DFT results

HSE06 predicts that an O atom (bonded to 1 H at 0.98 Å and 2 Si at 1.73 to 1.86 Å; bonded to the added H; 0.8 Å into the amorphous SiO2 from the Si/SiO2 interface at the channel's lower face) at interstitial H (charge +1; 1.5 Å into the amorphous SiO2 from the Si/SiO2 interface at the channel's lower face) in a stack of HfO2/SiO2 on Si(110) (remark: one small model of the interface) has an IAO partial charge on O in the ground state of -0.73 e.
HSE06 predicts that an O atom (bonded to 2 Ga at 1.85 to 1.86 Å and 1 In at 2.20 Å; 2.5 Å from the defect's centre; 2.4 Å into the amorphous InGaZnO4 from the interface) at an O vacancy with 2 N in place of 2 O beside it (charge +2; 1.1 Å into the amorphous InGaZnO4 from the interface) in a stack of a-SiO₂ on a-InGaZnO₄ (remark: one small model of the interface; includes a wider rearrangement of the stack; an unsure alignment) has an IAO partial charge on O in the ground state of -0.80 e.
HSE06 gives an O atom (bonded to 4 Al at 1.78 to 2.16 Å; 4.9 Å from the defect's centre; 3.3 Å into the amorphous Al2O3 from the interface) at interstitial H (charge +1; 1.8 Å into the amorphous Al2O3 from the interface) in a stack of a-ZrO₂ on a-Al₂O₃ (remark: one small model of the interface) an IAO partial charge on O in the ground state of -0.87 e.
HSE06 gives an O atom (bonded to 1 Al at 1.74 Å and 1 Zr at 1.89 Å with an angle of 127°; bonded to the added Al; 0.5 Å into the orthorhombic Hf0.5Zr0.5O2 from the interface) at an O vacancy with 2 Al in place of Hf and Zr beside it (charge 0; 1.1 Å into the orthorhombic Hf0.5Zr0.5O2 from the interface) in a stack of interface model of orthorhombic Hf₀.₅Zr₀.₅O₂(100) on a-SiO₂ (remark: one small model of the interface; the alloy is an ordered stand-in) an IAO partial charge on O in the ground state of -0.80 e.
HSE06 predicts that an O atom (bonded to 1 Zn at 1.88 Å, 1 Ga at 1.92 Å and 1 In at 2.05 Å; 1.7 Å from the defect's centre; 5.9 Å into the amorphous In3GaZn2O8 from the interface) at an O vacancy (charge +2; 6.8 Å into the amorphous In3GaZn2O8 from the interface) in a stack of a-Al₂O₃ on a-In₃GaZn₂O₈ (remark: one small model of the interface; includes a wider rearrangement of the stack; an unsure alignment) has an IAO partial charge on O in the ground state of -0.97 e.